{"formula": "WNb₃C₂", "sg": "Cm, monoclinic", "case": "+1% uniaxial deformation along [001]", "xc": "r2SCAN", "maximum distance from C to its first-shell neighbors [angstrom]": 2.206, "avg. transverse strain ε_T [%]": -0.242}